## adsorbate-free Ru(0001), surface Ru atom (bonded to H and 9 Ru, and to C of the adsorbate; level with the adsorbate-free surface's top heavy atom; one of 3 alike) beside reacted RuCp2 (split into C10H9Ru (on Ru) and H (on Ru)), surface coverage 0.99 nm⁻²
r2SCAN+rVV10 results
remark: other products may be lower
bond length Ru-H: 1.88 Å
shortest bond length Ru-Ru: 2.58 Å
longest bond length Ru-Ru: 2.80 Å
bond length Ru-C (to the adsorbate): 2.28 Å

## bare RuAl(110), surface Ru atom (bonded to H, 6 Al and 4 Ru; level with the adsorbate-free surface's top heavy atom; one of 2 alike) beside intact adsorbed ZrCp(NMe2)3, coverage 1.00 per nm²
r2SCAN+rVV10 results
bond length Ru-H: 1.97 Å
shortest bond length Ru-Al: 2.51 Å
longest bond length Ru-Al: 2.67 Å
shortest bond length Ru-Ru: 2.95 Å
longest bond length Ru-Ru: 3.01 Å